Computed values

According to MACE-MPA-0 (machine-learned potential), Cd1 Ge1 Na2 O4 (Pmm2) (remark: without LO-TO splitting) has a maximum zone-center phonon frequency (no LO-TO splitting) of 551 cm⁻¹.
According to LAK, Au1 Bi2 Pd1 Sn6 (P2) (+1.2% (100) biaxial strain) (remark: doubtful) has a DOS near E_F (about ±0.2 eV) of 0.335 states/eV per atom.
According to MACE-MPA-0+D3(BJ) (machine-learned potential), Bi2 Sb2 Se3 Te3 (R3m) (+2% equibiaxial strain in (0001), other strain components zero) has a ΔE vs. the undeformed cell of 6.599 meV per atom and an average in-plane stress (tensile positive) of 1.671 GPa.
At the DFT (PBEsol) level, Mo1 O6 W1 (Pmm2) shows a first-shell W bond distance (max.) of 1.899 Å.